Calculated properties

rev-vdW-DF2 gives the step in which adsorbed CH3N(CH3)CH2CHN(CH3)CH3 and adsorbed O react to give adsorbed CH3N(CH3)CHCHN(CH3)CH3 and adsorbed OH on Co(0001) a stretched C-H bond length in the TS geometry (bond breaking) of 1.51 Å, a transition-state H–O distance for the bond being formed of 1.27 Å, an imaginary frequency of the transition state (magnitude, rigid slab) of 1527 cm-1, a q_Bader(ads) at the TS of -1.08 e and a ZPE(TS) − ZPE(reactant state) of -0.20 eV.

rev-vdW-DF2 predicts that the reaction Mo(C6H6)* + O* → Mo(cyclo[CCHCHCHCHCH])* + OH* on Mo(111) has a stretched C-H bond length in the TS geometry (bond breaking) of 1.45 Å, a transition-state H–O distance for the bond being formed of 1.24 Å, an imaginary frequency of the transition state (magnitude, rigid slab) of 1383 cm-1, a q_Bader(ads) at the TS of -1.74 e and a ZPE(TS) − ZPE(reactant state) of -0.26 eV.

rev-vdW-DF2 predicts that the reaction NiCp2* + O* → Ni(cyclo[CCHCHCHCH])(Cp)* + OH* on Ni(111) has a stretched C-H bond length in the TS geometry (bond breaking) of 1.48 Å, a transition-state H–O distance for the bond being formed of 1.26 Å, an imaginary frequency of the transition state (magnitude, rigid slab) of 1449 cm-1, a q_Bader(ads) at the TS of -0.95 e and a ZPE(TS) − ZPE(reactant state) of -0.18 eV.

rev-vdW-DF2 gives cyclo[C(CHC)CHCHCHCH]* + O* → cyclo[C(CHC)CCHCHCH]* + OH* on Ir(111) (remark: the barrier may be too low, as DFT didn't follow the whole path) a stretched C-H bond length in the TS geometry (bond breaking) of 1.49 Å, a transition-state H–O distance for the bond being formed of 1.15 Å, an imaginary frequency of the transition state (magnitude, rigid slab) of 871 cm-1, a q_Bader(ads) at the TS of -1.09 e and a ZPE(TS) − ZPE(reactant state) of -0.14 eV.

rev-vdW-DF2 predicts that the reaction CHCHCHCHCHCH2CHC* → CHCHCHCHCHCHCHC* + H* on Al-terminated θ-CuAl2(001) has a stretched C-H bond length in the TS geometry (bond breaking) of 1.57 Å, an imaginary frequency of the transition state (magnitude, rigid slab) of 935 cm-1, a q_Bader(ads) at the TS of -3.93 e and a ZPE(TS) − ZPE(reactant state) of -0.17 eV.

rev-vdW-DF2 gives the bond-breaking step that turns adsorbed CH2NH into adsorbed CHNH plus hydrogen adatom on N/Ti-terminated TiN(100) a stretched C-H bond length in the TS geometry (bond breaking) of 1.80 Å, an imaginary frequency of the transition state (magnitude, rigid slab) of 505 cm-1, a q_Bader(ads) at the TS of -0.33 e and a ZPE(TS) − ZPE(reactant state) of -0.11 eV.

rev-vdW-DF2 predicts that the reaction cyclo[C(CH2CH3)CH2CH2CHCH]* → EtCpH* + H* on Rh(211) (EtCpH: 1-ethylcyclopentadiene) has a stretched C-H bond length in the TS geometry (bond breaking) of 1.47 Å, an imaginary frequency of the transition state (magnitude, rigid slab) of 809 cm-1, a q_Bader(ads) at the TS of -0.03 e and a ZPE(TS) − ZPE(reactant state) of -0.14 eV.

rev-vdW-DF2 predicts that the reaction W((CH3)3CN)2(N(CH3)2)2* → W((CH3)3CN)2(CH3NCH2)(N(CH3)2)* + H* on Si-terminated tetragonal WSi2(112) has a stretched C-H bond length in the TS geometry (bond breaking) of 1.54 Å, an imaginary frequency of the transition state (magnitude, rigid slab) of 857 cm-1, a q_Bader(ads) at the TS of -0.90 e and a ZPE(TS) − ZPE(reactant state) of -0.20 eV.

rev-vdW-DF2 predicts that the reaction Ni(tmeda)Cl2* → Ni(CH3N(CH3)CH2CHN(CH3)CH3)Cl2* + H* on Al/Ni-terminated NiAl(110) precovered with 6.1 Cl per nm² (1.64 nm² cell, tmeda: tetramethylethylenediamine) (remark: the layer rearranges into a higher form than its reference, and a lower one may exist; the search may have missed a lower arrangement of the layer) has a stretched C-H bond length in the TS geometry (bond breaking) of 2.04 Å, an imaginary frequency of the transition state (magnitude, rigid slab) of 333 cm-1, a q_Bader(ads) at the TS of -0.41 e and a ZPE(TS) − ZPE(reactant state) of -0.26 eV.

rev-vdW-DF2 gives CH3CH2CH2C_ads → CH3CH2CHC_ads + H_ads on silicon-terminated TiSi2(111) with the C54 structure a stretched C-H bond length in the TS geometry (bond breaking) of 2.18 Å, an imaginary frequency of the transition state (magnitude, rigid slab) of 173 cm-1, a q_Bader(ads) at the TS of -2.11 e and a ZPE(TS) − ZPE(reactant state) of -0.11 eV.

rev-vdW-DF2 predicts that CH3C(C)CCH3* → CH3C(C)CCH2* + H* on Ru/Si-terminated RuSi(110) with the CsCl structure has a stretched C-H bond length in the TS geometry (bond breaking) of 1.68 Å, an imaginary frequency of the transition state (magnitude, rigid slab) of 693 cm-1, a q_Bader(ads) at the TS of -1.83 e and a ZPE(TS) − ZPE(reactant state) of -0.14 eV.

rev-vdW-DF2 gives the reaction CH2CHCH2* → CH2CCH2* + H* on Ru(0001) a stretched C-H bond length in the TS geometry (bond breaking) of 1.62 Å, an imaginary frequency of the transition state (magnitude, rigid slab) of 803 cm-1, a q_Bader(ads) at the TS of -0.43 e and a ZPE(TS) − ZPE(reactant state) of -0.09 eV.

rev-vdW-DF2 predicts that the reaction MoH2Cp2* → MoH2(cyclo[CCHCHCHCH])(Cp)* + H* on Si-terminated Mo5Si3(110) (remark: the saddle has no imaginary mode on a rigid slab) has a stretched C-H bond length in the TS geometry (bond breaking) of 1.30 Å, a q_Bader(ads) at the TS of -0.36 e and a ZPE(TS) − ZPE(reactant state) of -0.15 eV.

rev-vdW-DF2 predicts that the step in which adsorbed CH2NCH2 and adsorbed O react to give adsorbed CH2NCH and adsorbed OH on Cu(111) has a stretched C-H bond length in the TS geometry (bond breaking) of 1.44 Å, a transition-state H–O distance for the bond being formed of 1.23 Å, an imaginary frequency of the transition state (magnitude, rigid slab) of 1465 cm-1, a q_Bader(ads) at the TS of -1.27 e and a ZPE(TS) − ZPE(reactant state) of -0.16 eV.

rev-vdW-DF2 gives dissociation of adsorbed CHC into C2* and H* on Si-terminated t-MoSi2(112) (tetragonal) a stretched C-H bond length in the TS geometry (bond breaking) of 1.87 Å, an imaginary frequency of the transition state (magnitude, rigid slab) of 891 cm-1, a q_Bader(ads) at the TS of -2.63 e and a ZPE(TS) − ZPE(reactant state) of -0.18 eV.

rev-vdW-DF2 gives H loss from CH3NCH* to give CH2NCH* and H* on the N-terminated (10-11) facet of epsilon-TaN a stretched C-H bond length in the TS geometry (bond breaking) of 1.44 Å, an imaginary frequency of the transition state (magnitude, rigid slab) of 1317 cm-1, a q_Bader(ads) at the TS of -1.14 e and a ZPE(TS) − ZPE(reactant state) of -0.14 eV.

rev-vdW-DF2 predicts that the splitting of the cyclic adsorbate CH2CH2CHCHCH into adsorbed CpH and one hydrogen adatom on the silicon-terminated (111) facet of CoSi2 has a stretched C-H bond length in the TS geometry (bond breaking) of 1.75 Å, an imaginary frequency of the transition state (magnitude, rigid slab) of 450 cm-1, a q_Bader(ads) at the TS of -0.30 e and a ZPE(TS) − ZPE(reactant state) of -0.19 eV.

rev-vdW-DF2 predicts that H atom transfer from adsorbed HCO to the Si-terminated NiSi2(111) surface, leaving CO* has a stretched C-H bond length in the TS geometry (bond breaking) of 1.71 Å, an imaginary frequency of the transition state (magnitude, rigid slab) of 659 cm-1, a q_Bader(ads) at the TS of -0.80 e and a ZPE(TS) − ZPE(reactant state) of -0.18 eV.

rev-vdW-DF2 predicts that the reaction CH3C(CH2)CH3* + O* → CH3C(CH2)CH2* + OH* on W(110) has a stretched C-H bond length in the TS geometry (bond breaking) of 1.52 Å, a transition-state H–O distance for the bond being formed of 1.17 Å, an imaginary frequency of the transition state (magnitude, rigid slab) of 1070 cm-1, a q_Bader(ads) at the TS of -1.73 e and a ZPE(TS) − ZPE(reactant state) of -0.12 eV.

rev-vdW-DF2 predicts that the reaction CH2N* → HCN* + H* on Si-terminated IrSi(011) (axes b < a < c) has a stretched C-H bond length in the TS geometry (bond breaking) of 1.55 Å, an imaginary frequency of the transition state (magnitude, rigid slab) of 821 cm-1, a q_Bader(ads) at the TS of -0.98 e and a ZPE(TS) − ZPE(reactant state) of -0.14 eV.

rev-vdW-DF2 predicts that the bond-breaking step that turns adsorbed HCN into adsorbed CN plus hydrogen adatom on Si/Ti-terminated Ti5Si3(0001) (remark: the program warned about an electronic state) has a stretched C-H bond length in the TS geometry (bond breaking) of 1.51 Å, an imaginary frequency of the transition state (magnitude, rigid slab) of 943 cm-1 and a ZPE(TS) − ZPE(reactant state) of -0.18 eV.

rev-vdW-DF2 gives the reaction CH* → C* + H* on Mo/N-terminated β-Mo2N(001) a stretched C-H bond length in the TS geometry (bond breaking) of 1.51 Å, an imaginary frequency of the transition state (magnitude, rigid slab) of 933 cm-1, a q_Bader(ads) at the TS of -1.21 e and a ZPE(TS) − ZPE(reactant state) of -0.10 eV.

rev-vdW-DF2 gives the reaction CH3CH(CH3)NCCHNC(CH)CH3* → CH3CH(CH3)NCCHNC(C)CH3* + H* on Al/Co-terminated CoAl(110) a stretched C-H bond length in the TS geometry (bond breaking) of 1.54 Å, an imaginary frequency of the transition state (magnitude, rigid slab) of 702 cm-1, a q_Bader(ads) at the TS of -2.57 e and a ZPE(TS) − ZPE(reactant state) of -0.15 eV.

rev-vdW-DF2 predicts that CH2CHCH2* decomposition to CH2CHCH* + H* over Co/Si-terminated CoSi(100) with 13.7 atoms/nm² of predeposited silicon (1.17 nm² cell) (remark: the barrier may be far too high, as the path may not begin at the reactant's lowest pose) has a stretched C-H bond length in the TS geometry (bond breaking) of 1.35 Å, an imaginary frequency of the transition state (magnitude, rigid slab) of 757 cm-1, a q_Bader(ads) at the TS of -1.34 e and a ZPE(TS) − ZPE(reactant state) of -0.21 eV.